- RhCuIr₂Ba₂B₄ (C222): GGA-PBEsol density of states within about 0.2 eV of the Fermi level 0.454 states/eV per atom, shear modulus (Hill average) 51.55 GPa, Young's modulus (Hill average) 130.2 GPa, Poisson's ratio (Hill average) 0.263, longitudinal speed of sound in a polycrystal 4.314 km/s, transverse speed of sound in a polycrystal 2.447 km/s
- NiRh₂AlC (P4/mmm): HISS density of states within about 0.2 eV of the Fermi level 0.217 states/eV per atom, shear modulus (Hill average) 82.72 GPa, Young's modulus (Hill average) 224.1 GPa, elastic constant C11 488.7 GPa, elastic constant C12 182.9 GPa, elastic constant C13 147.2 GPa
- PtTa₅ (C2/m), +1.5% (100) biaxial strain: AM05 density of states within about 0.2 eV of the Fermi level 0.699 states/eV per atom
- AlTa₅ (Cmmm): SCAN density of states within about 0.2 eV of the Fermi level 0.900 states/eV per atom
- Co2Ni3Ag (P4/mmm): GGA-PBEsol density of states within about 0.2 eV of the Fermi level 1.030 states/eV per atom, spin polarisation near the Fermi level -71.30 %, shear modulus (Hill average) 86.27 GPa, Young's modulus (Hill average) 226.3 GPa, elastic constant C11 356.0 GPa, elastic constant C12 85.14 GPa
- Ni₃MgS₄ (P-43m), shear strain of +1.5% between the [001] and [110] directions: r2SCAN+rVV10 density of states within about 0.2 eV of the Fermi level 0.776 states/eV per atom, energy relative to the unstrained cell 0.306 meV/atom, shear stress 0.382 GPa
- NiTiZr₂ (P4mm): HSEsol density of states within about 0.2 eV of the Fermi level 0.827 states/eV per atom, mean Fermi velocity 3.138 10⁵ m/s
- MgCoRuTa (F-43m), same cell size and shape as TaRuCoZn: GGA-PBEsol density of states within about 0.2 eV of the Fermi level 0.173 states/eV per atom, mean Fermi velocity 3.981 10⁵ m/s, largest spin moment on one atom 0.000 μB, Drude plasma energy (mean over directions) 2.155 eV
- TiPdZn2 (Pmmn): vdW-DF-C09 density of states within about 0.2 eV of the Fermi level 0.512 states/eV per atom
- Sc2GeSe (R-3m), +1.12% shear strain between [0001] and [1-100]: HSE06 hybrid DFT density of states within about 0.2 eV of the Fermi level 0.123 states/eV per atom, energy relative to the unstrained cell 0.517 meV/atom, shear stress 0.710 GPa
- VFe3 (Pm-3m): WC (remark: doubtful) density of states within about 0.2 eV of the Fermi level 1.232 states/eV per atom, mean Fermi velocity 2.818 10⁵ m/s, spin polarisation near the Fermi level -23.33 %, largest spin moment on one atom 1.556 μB
- Cu₂MgAu (P4/mmm): vdW-DF-cx density of states within about 0.2 eV of the Fermi level 0.309 states/eV per atom, mean Fermi velocity 9.864 10⁵ m/s
- Al₄GaN₂As₃ (R3m): DFT-LDA density of states within about 0.2 eV of the Fermi level 0.064 states/eV per atom
- Ru₂Ti (P-6m2): GGA-PBEsol density of states within about 0.2 eV of the Fermi level 1.199 states/eV per atom, Drude plasma energy (mean over directions) 4.693 eV, Drude plasma energy (in the basal plane) 5.381 eV, Drude plasma energy (along c) 2.858 eV, resistivity times mean free path, ρλ (mean over directions) 8.560 10⁻¹⁶ Ω m², resistivity times mean free path, ρλ (in the basal plane) 7.226 10⁻¹⁶ Ω m²
- Ru₃WTi₄ (P4/mmm): GGA-PBEsol density of states within about 0.2 eV of the Fermi level 0.542 states/eV per atom, shear modulus (Hill average) 101.9 GPa, Young's modulus (Hill average) 265.7 GPa, elastic constant C11 390.8 GPa, elastic constant C12 155.8 GPa, elastic constant C13 139.6 GPa
- Ti₃S₃Se₂Te (P3m1): optPBE-vdW density of states within about 0.2 eV of the Fermi level 0.352 states/eV per atom
- Ti3In (Pm-3n): WC density of states within about 0.2 eV of the Fermi level 1.291 states/eV per atom
- PtCuMo (I4mm): r2SCAN meta-GGA density of states within about 0.2 eV of the Fermi level 0.466 states/eV per atom, mean Fermi velocity 5.207 10⁵ m/s, Drude plasma energy (mean over directions) 5.253 eV, Drude plasma energy (in the basal plane) 5.735 eV, resistivity times mean free path, ρλ (mean over directions) 10.80 10⁻¹⁶ Ω m², resistivity times mean free path, ρλ (in the basal plane) 9.317 10⁻¹⁶ Ω m²
- AlTa₂ (P6₃/mmc): LAK density of states within about 0.2 eV of the Fermi level 0.581 states/eV per atom
- PdIn (Pnma): WC density of states within about 0.2 eV of the Fermi level 0.404 states/eV per atom
- ordered TaGe₀.₅Si₁.₅ (Amm2): r2SCAN meta-GGA density of states within about 0.2 eV of the Fermi level 0.265 states/eV per atom, Drude plasma energy (mean over directions) 5.780 eV, resistivity times mean free path, ρλ (mean over directions) 13.14 10⁻¹⁶ Ω m²
- CrB-type YGe (Cmcm): MS-B86bl density of states within about 0.2 eV of the Fermi level 0.480 states/eV per atom, mean Fermi velocity 4.788 10⁵ m/s
- InNi₂PdSb (P3m1), at 5 gigapascals: r2SCAN meta-GGA density of states within about 0.2 eV of the Fermi level 0.492 states/eV per atom
- rutile NbO₂, same cell size and shape as MoO₂: LDA+U density of states within about 0.2 eV of the Fermi level 0.773 states/eV per atom
- Cu₄Ru (I4/mmm): GGA-PBEsol density of states within about 0.2 eV of the Fermi level 0.678 states/eV per atom, shear modulus (Hill average) 66.38 GPa, Young's modulus (Hill average) 179.0 GPa, elastic constant C11 287.4 GPa, elastic constant C12 149.1 GPa, elastic constant C13 168.4 GPa
- VHf2MoC4 (Pmmm): r2SCAN meta-GGA density of states within about 0.2 eV of the Fermi level 0.421 states/eV per atom
- YFe2Si2 (I4/mmm): DFT-LDA density of states within about 0.2 eV of the Fermi level 0.888 states/eV per atom
- Nb2TiSiC4 (P3m1): vdW-DF3-opt1 density of states within about 0.2 eV of the Fermi level 0.490 states/eV per atom
- BaMgAl (I4/mmm), -2% uniaxial strain along [110]: r2SCAN meta-GGA density of states within about 0.2 eV of the Fermi level 0.626 states/eV per atom, energy relative to the unstrained cell 1.817 meV/atom, uniaxial stress, positive in tension -0.956 GPa
- Co₂KAs₂ (I4/mmm): GGA-PBEsol density of states within about 0.2 eV of the Fermi level 0.444 states/eV per atom, Drude plasma energy (mean over directions) 3.177 eV, Drude plasma energy (in the basal plane) 3.669 eV, Drude plasma energy (along c) 1.832 eV, resistivity times mean free path, ρλ (mean over directions) 21.98 10⁻¹⁶ Ω m², resistivity times mean free path, ρλ (in the basal plane) 16.15 10⁻¹⁶ Ω m²
- PtFeMn (Imm2): EV93 (remark: not the ground state) density of states within about 0.2 eV of the Fermi level 0.902 states/eV per atom, mean Fermi velocity 3.225 10⁵ m/s, spin polarisation near the Fermi level 1.94 %, largest spin moment on one atom 3.300 μB
- ZrN (P-62m): r2SCAN-L density of states within about 0.2 eV of the Fermi level 0.706 states/eV per atom